With r²SCAN, we obtain for a neutral Na self-interstitial (Na_i) in ferroelectric NaNO2 (32-atom host supercell) a displacement d_max of the most displaced host atom of 0.386 angstrom.
With GGA-PBE, we obtain for a neutral O self-interstitial (O_i) in rutile SnO2 (24-atom host supercell) a displacement d_max of the most displaced host atom of 0.731 angstrom.
Calculations on a neutral interstitial O atom (O_i) in GaB6As in C2 (32-atom host supercell) with r²SCAN yield a displacement d_max of the most displaced host atom of 0.411 angstrom.
With GGA-PBEsol, we obtain for a neutral interstitial Li atom (Li_i) in cubic Ag2O (24-atom host supercell) a displacement d_max of the most displaced host atom of 1.045 angstrom.
With r²SCAN, we obtain for a neutral vacancy on the Ge sublattice (VGe) (site 4 of 6) in Ge2SeTe in P3m1 (36-atom host supercell) a displacement d_max of the most displaced host atom of 0.278 angstrom.
Calculations on a neutral O self-interstitial (O_i) in bixbyite In2O3 in Ia-3 (40-atom host supercell) with GGA-PBE yield a displacement d_max of the most displaced host atom of 0.526 angstrom.
Calculations on a neutral Ga self-interstitial (Ga_i) in InGaO3 in R32 (40-atom host supercell) with GGA-PBE yield a displacement d_max of the most displaced host atom of 0.481 angstrom.
With GGA-PBEsol, we obtain for a neutral interstitial Li atom (Li_i) in BaPbTi2O6 in I4mm (30-atom host supercell) a displacement d_max of the most displaced host atom of 0.301 angstrom.